Calculations on V_O with H and F added, near the amorphous HfO2/amorphous In2O3 interface (z = 0.0 Å into amorphous HfO2, with z = 0 at interface 1) with hybrid DFT (HSE06) (remark: one site in one model; shallow levels aren't counted) yield a thermodynamically stable charge state for all Fermi levels in the gap of amorphous In2O3 of 2 e. Calculations on an In atom (bonded to 5 O at 2.04 to 2.19 Å) in indium gallium oxide (amorphous, 1 In per 2 Ga) (quenched sample no. 2, free of defects) with r2SCAN with semicore states (remark: such values missed their lab check, which had only other elements; a learned potential made the glass) yield an indium-115 quadrupolar coupling C_Q of 349 MHz. Calculations on the gas-phase reaction AlH2(SH) → AlH + H2S with PBE0-D3(BJ) (remark: not checked against measurements) yield a H_TS − H_reactants at 298 K, single step of 262.9 kJ mol⁻¹ and a S_TS − S_reactants at 298 K and 1 bar, single step of 9 J/(mol K). With DFT (r2SCAN), we obtain for an interstitial fluorine atom paired with an interstitial oxygen atom in zinc-blende SiGe (an ordered alloy, charge -1, Cs symmetry, local vibrational mode: the highest of 7 found about its light atoms, mainly a stretch of Si-O) (remark: the defect has a further local mode, which wasn't calculated) a mode frequency (harmonic) of 939 cm^-1, a harmonic vibrational frequency (64-site supercell, single k-point) of 945 cm^-1, an ω_harm (¹⁶O→¹⁸O at defect O) of 900 cm^-1 and a harmonic wavenumber for ²⁸Si → ³⁰Si substitution at a site 1.63 Å from the O atom of the defect of 931 cm^-1. With B2GP-PLYP-D3(BJ)//ωB97X-D3(BJ), we obtain for the process MoO2Cl(NH2)(g) + e⁻ → MoO2(NH2)(g) + Cl⁺(g) + 2e⁻ (remark: not checked against measurements) a minimum energy thermochemically required for the reaction at 0 K of 17.31 eV. With harmonic transition-state theory on rev-vdW-DF2, we obtain for the reaction SiC* → C* + Si* on Si-terminated TaSi2(10-12) (remark: this method missed its lab check on barriers; the saddle has no imaginary mode on a rigid slab; the surface itself rearranges) a log10 of the forward rate coefficient in s⁻¹ at 200 °C of 0.1, a log10 of the forward rate coefficient in s⁻¹ at 300 °C of 2.4 and a log10 of the forward rate coefficient in s⁻¹ at 400 °C of 4.0. With B3LYP-D4/C-PCM with 12 explicit outer waters, we obtain for [Zn(C2H2N3)(H2O)5]+ in aqueous media (octahedral, singlet, ligand bound by 1 ring N; ligand, in any protonation state: 1,2,4-triazole) an avg. d(Zn–N_ring) of 2.067 Å, an average Zn–OH₂ bond length of 2.177 Å, a number of H-bonds donated to outer-shell waters of 9 and a number of hydrogen bonds donated to the solute by outer-shell water molecules of 5. Calculations on a Zn atom (bonded to 4 O; 3.17 Å from the defect) at an O vacancy (charge +2; the missing O was bonded to 4 Zn; nearest metals Zn at 2.0 Å, Zn at 2.4 Å, Zn at 2.4 Å, Zn at 2.5 Å and Zn at 3.2 Å) in amorphous In-Zn oxide (In:Zn = 1:5) with LAK on r2SCAN geometries (remark: such values missed their lab check; a learned potential made the glass; includes a lasting rearrangement of the glass; the sign means little, as η is near 1) yield a ⁶⁷Zn quadrupole coupling C_Q (eQV_zz/h) of -16.6 MHz. With DFT (r2SCAN), we obtain for NiSi (Pnma) (MnP-type cell with c > a > b, balanced biaxial tensile strain in (010), normal direction unconstrained) an out-of-plane strain at 20% biaxial strain of -20.4 %. Calculations on substitutional aluminum on the silicon site paired with substitutional aluminum on the silicon site in quartz (SiO2) (P3_221) (charge -1, spin 1/2, about C1 symmetry, nucleus: Si with 4 O at 1.58 to 1.62 Å, 3.92 Å from the atom with the most spin) with r2SCAN on HSE06 geometries yield a site spin magnetisation (Voronoi-cell integration) of 0.001 electrons. Calculations on the reaction N-H* + RuO4 → N-RuO3(OH)* on TiN(111):NH (one NH in each N site of the next layer to grow) (0.93 nm² supercell) with RPBE//r2SCAN+rVV10 (remark: r2SCAN+rVV10 missed its lab check on barriers; a structure isn't fully relaxed) yield an energy of the transition state with respect to the separated reactants of -0.95 eV. Calculations on gaseous hfac (name: the neutral radical of the hexafluoroacetylacetonato ligand) with B2GP-PLYP-D3(BJ)//ωB97X-D3(BJ) (remark: not checked against measurements; the ion is at best metastable) yield an adiabatic ionisation potential (AIP) for forming the rearranged cation of 9.96 eV. Calculations on SiH3(NiPr2) adsorbed on fluorinated monoclinic HfO2(-111), with 18.3 F per nm² (coverage 0.76 per nm², intact) with RPBE-D3//r2SCAN+rVV10 (remark: not checked against measurements; the surface is metastable, as it has a lower form; a bond of the surface opens) yield an E_slab+ads − E_slab − E_ads,free of -0.71 eV. With HISS, we obtain for Cr on In's site in bixbyite In2O3 (Ia-3) (on the In site with 6 O neighbours at a mean 2.19 Å, net spin 1 μB at charge +2 and 2 μB at charge +1) (remark: the carrier changes its orbital on the way; such barriers missed their lab check, and real ones can be far lower) a classical electron trapping barrier from configuration-coordinate potential energy curves, defect charge +2 before capture of 0.36 eV and a ΔE_b for e⁻ capture (Marcus), initial charge state +2 of 0.49 eV. Calculations on substitutional oxygen on the fluorine site paired with an interstitial hydrogen atom in alpha-CaF2 (most stable geometry for each charge state) with DD-r2SCAN (remark: the pair may not be bound; not checked against measurements) yield a lowest eigenvalue of the elastic dipole tensor in charge state +2, with the Fermi level at the VBM (positive for lattice expansion) of 7.9 eV, a P_2 (principal elastic dipole components ordered P_1 ≤ P_2 ≤ P_3, positive = expansive), q = +2, E_F = E_VBM of 9.0 eV and a largest principal elastic dipole component, q = +2, Fermi level referenced to and set at the VBM (positive sign for lattice dilation) of 11.4 eV. With PBE0-D3(BJ)//ωB97X-D3(BJ), we obtain for the dissociation of an isolated SiHCl molecule into SiH and Cl⁻ upon capture of a free electron (remark: not checked against measurements) a minimum energy thermochemically required for the reaction at 0 K of 0.87 eV. Calculations on a full inhibitor layer of aniline (bound by aniline + OH* → C6H6N* + H2O) on wurtzite CoO(0001) with 5.7 bridging OH per nm² (a model of cobalt's native oxide) (1.40 nm² cell, 3.6 molecules per nm²) with r2SCAN+rVV10 (remark: this method missed its lab check on layers' densities and losses) yield a layer-averaged reaction energy per molecule of 0.00 eV. With DFT (r2SCAN), we obtain for polar o-Hf0.5Zr0.5O2 co-doped on the cation sublattice with Ba (6.25%) and Ta (12.5%) (0 GPa, Hf13Zr13Ta4Ba2O64 quasirandom supercell, single configuration, single domain, 1-axis on the long axis, 3-axis on the polarization vector as defined from cubic fluorite) (remark: not checked against measurements) a second-order elastic constant C11 of 277 GPa, a second-order elastic constant C22 of 338 GPa, a second-order elastic constant C33 of 322 GPa, a second-order elastic constant C23 of 108 GPa, a second-order elastic constant C13 of 76 GPa and a second-order elastic constant C12 of 106 GPa. Calculations on the Ru(CH3CH(CH2)CH3)F4 adsorbate on the Al-terminated RuAl(100) slab with optB88-vdW//rev-vdW-DF2 (remark: the same calculation in rev-vdW-DF2 missed its lab check) yield a ΔE_f [Ru(s), CH4(g), HF(g), H2(g) reference] of -2.85 eV. With DFT (r2SCAN), we obtain for an In atom (bonded to 5 O; 3.64 Å from the defect) at interstitial H (charge -1; as a hydroxyl; nearest metals In at 2.5 Å, Ga at 2.6 Å, Ga at 2.7 Å, In at 2.8 Å and Ga at 2.9 Å) in amorphous-phase InGaZnO4 (remark: not checked against measurements; a learned potential made the glass; metals trap two of the electrons, and in HSE06 such forms are almost never as stable as charge +1; without the cell's charged background, about 0.2 eV higher per unit of positive charge; with the core hole its sign may differ) an In 1s binding energy shift without final-state effects, relative to the In average in the defect-free film of 0.23 eV and an initial-state ΔBE(In 1s) vs. the same atom without the defect of 0.10 eV. Calculations on an interstitial nickel atom in 4H-SiC (P6_3mc) (4H crystal, uncharged defect) with DFT (r2SCAN) yield a Ni–Si distance (4th to 6th nearest Si atoms) of 2.26 Å and a k_stretch(Ni–Si) for the 4th–6th nearest Si of 4.4 eV/Å². Calculations on the reaction of H2SO4 with In(OH)2(H2O)–PH2 (model compound for InP) that cleaves the In–P linkage in aqueous solution (extra explicit H2O: 3, etchant: 1 mol/L, preassociated, pathway: metal binds incoming ligand first) with ωB97M-V/C-PCM//B3LYP-D4 (remark: this method missed its lab check; the change with temperature is unreliable; the metal has fewer neighbors than in many solids, so may react far more easily than its film; the metal may hold too few waters; ωB97M-V's barriers on metals are below measured ones) yield a log₁₀(k_TST/s⁻¹) per bond (80 °C, [preassociated etchant] = 1 M) of 1.4 and a log₁₀(k_TST/s⁻¹) per bond (160 °C, [preassociated etchant] = 1 M) of 3.8. Calculations on F trapped at a vacancy of Ti in TiAlN2 (I41/amd) (F next to 2 Ti and 5 N and 1 Al, one Al atom moved from its own site to a site of Ti, including the vacancy's formation, F taken from HF with release of H2, removed Ti referred to the pure element) with PBEsol on rescaled r2SCAN geometries (remark: not checked against measurements) yield a dissolution energy neglecting zero-point vibrations of 6.35 eV and an E_sol incl. r2SCAN ZPE of 6.31 eV. Calculations on charge-compensated Al/Ge co-doped polar orthorhombic Hf0.5Zr0.5O2 (Pca2_1) with Al on 12.5% and Ge on 6.25% of cation sites and vacancies on 3.12% of O sites (fully relaxed Hf13Zr13Al4Ge2O62 supercell, one special quasi-random structure) with DFT (PBEsol) (remark: not checked against measurements; the polar phase is strongly distorted) yield a Hill bulk modulus, B_H of 152 GPa and a Hill-averaged shear modulus of 70 GPa.